First-principles data

The (010) facet of monoclinic C<sub>2</sub>La<sub>6</sub>N (space group C2/m) (5.5 Å thick film) was studied in HSE06, where its work function equals 2.61 eV.
Within r2SCAN+D3(BJ)-ATM, the (100) surface of La2ScTe2S2 (space group I4/mmm) (11.9 Å film) is found to have a surface energy of 0.65 J/m².